{"formula": "tantalum niobium nitride Ta5NbN6", "sg": "Pmm2", "case": "neutral Nb-on-Ta antisite defect (site 1 of 3), cell size N_atoms = 24", "xc": "rev-vdW-DF2", "mean density of states in a window of roughly ±0.4 eV centred on E_F [states/eV per atom]": 0.090}
{"formula": "Ge4 Si3 Sn1", "sg": "R3m", "xc": "DFT (PBEsol)", "remark": "doubtful", "mean density of states in a window of roughly ±0.4 eV centred on E_F [states/eV per atom]": 0.087}